Q: What does r²SCAN+rVV10 with HSE06 band edges + a hydrogenic model with r²SCAN's band mass give for a K interstitial defect in In4AsP3 (P-43m) (ordered alloy) (remark: a lower state may be missing)?
A: The transition level ε(+1/0) measured from the VBM is 1.14 eV and the donor ionization energy (+1/0) is 0.01 eV.

Q: What does r²SCAN+rVV10 + SOC give for (OH2)_S in free-standing monolayer 2H-MoS2 (remark: the same atoms are lower as another defect; such values missed their lab check)?
A: The transition level ε(+2/+1) measured from the VBM is 0.13 eV, the transition level ε(+2/+1) measured down from the CBM is 1.60 eV, the vacuum-aligned ε(+2/+1) is -6.00 eV, the transition level ε(+1/0) measured from the VBM is 0.44 eV, the donor ionization energy (+1/0) is 1.29 eV and the vacuum-aligned ε(+1/0) is -5.69 eV.

Q: What does HSE06 give for a defect pair of Mg substituting for Si and a H interstitial defect in β-Si3N4 (spin-polarized, total moment 1 μB at charge state 0 and 0 μB at charge state -1, not the lowest-energy structure but a metastable one at charge state 0)?
A: The acceptor ionization energy (0/−1) is 0.49 eV and the transition level ε(0/−1) measured down from the CBM is 5.27 eV.

Task: estimate the r²SCAN with HSE06 band edges result for a Pt interstitial defect in MgZn7Se8 (F-43m) (ordered alloy) (remark: a lower state may be missing; spin-orbit coupling matters here, and is left out; less sure for a partly filled d or f shell; the host's gap may be too narrow).
Answer: transition level ε(+1/0) measured from the VBM 0.71 eV and donor ionization energy (+1/0) 1.78 eV

Task: estimate the DD-r²SCAN result for Ca on Al's site next to interstitial H in wurtzite AlN (P63mc) (in its lowest form at each charge) (remark: the pair may not be bound; not checked against measurements).
Answer: transition level ε(0/−2) measured from the VBM 4.68 eV, pressure derivative of the (0/-2) level position above the valence-band maximum 9 meV/GPa and pressure coefficient of the depth of the (0/-2) charge transition level below the conduction band edge 35 meV/GPa

Task: estimate the HSE06 result for Ir substituting for Mg in MgAl2O4 spinel (Fd-3m) (remark: spin-orbit coupling matters here, and is left out; less sure for a partly filled d or f shell; the host's gap may be too narrow).
Answer: transition level ε(0/−2) measured from the VBM 5.60 eV, transition level ε(0/−2) measured down from the CBM 1.58 eV, transition level ε(−2/−3) measured from the VBM 6.43 eV and transition level ε(−2/−3) measured down from the CBM 0.75 eV

Task: estimate the DD-r²SCAN result for a defect pair of substitutional Al and a C interstitial defect in diamond cubic Si (Fd-3m) (spin-polarized, total moment 0 μB at charge state +1 and 1 μB at charge state 0, not the lowest-energy structure but a metastable one at charge state 0) (remark: it has rearranged away from the named sites; the same atoms are lower as another defect).
Answer: transition level ε(+1/0) measured from the VBM 0.49 eV and donor ionization energy (+1/0) 0.66 eV

Q: What does DD-RSH-CAM give for Ti substituting for Cd in sphalerite-type CdTe (remark: spin-orbit coupling matters here, and is left out; less sure for a partly filled d or f shell; this method missed its lab check)?
A: The transition level ε(+1/0) measured from the VBM is 0.68 eV and the donor ionization energy (+1/0) is 1.29 eV.